r2SCAN meta-GGA predicts that CeCo₉Si₄ [I4/mcm, tetragonal] has a volume per atom of 12.2 Å3/atom.